Simulation summary

BeO (F-43m) by r2SCAN → phonon cutoff frequency 1107 1/cm, highest zone-center longitudinal optical phonon frequency 1107 1/cm, average phonon frequency 634 1/cm, Debye temperature from the mean phonon frequency 1216 K, widest phononic band gap 54 1/cm, zero-point energy 117.9 meV/atom; vs lab value: BeO (P63mc): Debye temperature 1173 K; BeO (wurtzite, P63mc): zone-centre LO phonon 1095 cm⁻¹ (single crystal, E1)